ordered ZnSn₀.₅Si₀.₅O₃ [R3], (0001) biaxial strain, ε = +1.2%; PET-MAD-S 1.6 (machine-learned potential); E_strain 4.111 meV/atom; half-trace of the in-plane stress tensor (compression negative) 5.365 GPa
19H-SiC [P3m1], (101̄0)-plane biaxial strain: +2%, cell clamped out of plane; Vashishta (force field); E_strain 13.07 meV/atom; half-trace of the in-plane stress tensor (compression negative) 9.446 GPa
monoclinic AlNbO4 [C2/m], -4.5% biaxial strain in the (001) plane, other dimensions held; r2SCAN+rVV10; E_strain 78.48 meV/atom; half-trace of the in-plane stress tensor (compression negative) -26.28 GPa
sillimanite (Al₂SiO₅), (100) biaxial strain, ε = -1.5%; rigid-ion Morse (force field); E_strain 4.676 meV/atom; half-trace of the in-plane stress tensor (compression negative) -5.042 GPa
WMo₂S₆ [Cm], -0.75% axial strain in the [010] direction; MACE-MPA-0+D3(BJ) (machine-learned potential); E_strain 0.876 meV/atom; uniaxial stress σ (positive in tension) -2.135 GPa
ordered Ge₀.₂₅Si₀.₇₅O₂ [P2/m], -1.2% axial strain in the [100] direction; rigid-ion Morse (force field); E_strain 1.390 meV/atom; uniaxial stress σ (positive in tension) -4.382 GPa
SnSi₅ [P3m1], (0001) biaxial strain, ε = -2.4%; TPSS; E_strain 14.49 meV/atom; half-trace of the in-plane stress tensor (compression negative) -4.111 GPa
ordered Ge₀.₃Si₀.₇ [Imm2], (001) biaxial strain, ε = +1.6%; Tersoff (force field); E_strain 4.757 meV/atom; half-trace of the in-plane stress tensor (compression negative) 2.264 GPa
SrC₂N₂Se₂ [C2/c], -2.4% axial strain in the [001] direction; PBEsol; E_strain 1.517 meV/atom; uniaxial stress σ (positive in tension) -0.955 GPa
ferroelectric LiTaO3 [R3c], +1.6% uniaxial strain along [0001]; PBE; E_strain 1.744 meV/atom; uniaxial stress σ (positive in tension) 3.420 GPa
K₄CuAlF₈ [C2/m], (001)-plane biaxial strain: -3%, cell clamped out of plane; PBEsol (remark: doubtful); E_strain 12.27 meV/atom
ordered BaHf₀.₅Zr₀.₅P₂ [P4mm], (001) biaxial strain, ε = +2%; PBEsol; E_strain 10.00 meV/atom; half-trace of the in-plane stress tensor (compression negative) 2.874 GPa
ordered In₀.₈Al₀.₂As [I4̄m2], -2.4% axial strain in the [100] direction; optB88-vdW; E_strain 3.812 meV/atom; uniaxial stress σ (positive in tension) -1.807 GPa
YSc₆N₇ [C2/m], (010) biaxial strain, ε = +1%; TPSS; E_strain 2.685 meV/atom; half-trace of the in-plane stress tensor (compression negative) 4.406 GPa
SnSi₅C₆ [P3m1], (101̄0) biaxial strain, ε = -0.75%; r2SCAN; E_strain 2.123 meV/atom; half-trace of the in-plane stress tensor (compression negative) -3.977 GPa
Fe4Co [Fmmm], -1.5% uniaxial strain along [100]; PET-OMat-S (machine-learned potential); E_strain 1.231 meV/atom; uniaxial stress σ (positive in tension) -2.329 GPa
ordered ZnS₀.₇₅Se₀.₂₅ [P3m1], (0001) biaxial strain, ε = +1.5%; PBEsol; E_strain 3.791 meV/atom; half-trace of the in-plane stress tensor (compression negative) 2.147 GPa
LiBiI4 [Imma], +1% biaxial strain in the (001) plane, other dimensions held; PBE; E_strain 0.464 meV/atom; half-trace of the in-plane stress tensor (compression negative) 0.216 GPa
Li₂FeCuO₄ [I4̄m2], -1% axial strain in the [001] direction; PET-OMat-S (machine-learned potential); E_strain 0.412 meV/atom; uniaxial stress σ (positive in tension) -1.485 GPa
NbSiC2 [P3m1], +1.2% biaxial strain in the (11-20) plane; PET-OMat-S (machine-learned potential); E_strain 4.262 meV/atom; half-trace of the in-plane stress tensor (compression negative) 4.592 GPa
rutile ZnF2 [P42/mnm], +1.5% uniaxial strain along [001]; PBE; E_strain 0.872 meV/atom; uniaxial stress σ (positive in tension) 1.620 GPa
BaCuF₄ [Cmc2₁], uniaxially strained by +2% along [100], zero transverse strain; PET-OMat-S (machine-learned potential); E_strain 1.284 meV/atom; uniaxial stress σ (positive in tension) 1.302 GPa
Al₅InAs₃P₃ [P1], +2.4% axial strain in the [100] direction; PBEsol; E_strain 4.246 meV/atom; uniaxial stress σ (positive in tension) 2.566 GPa
ordered SrHf₀.₅Ti₀.₅O₃ [I4/m], (110)-plane biaxial strain: +3%, cell clamped out of plane; MACE-MPA-0 (machine-learned potential); E_strain 27.48 meV/atom; half-trace of the in-plane stress tensor (compression negative) 10.38 GPa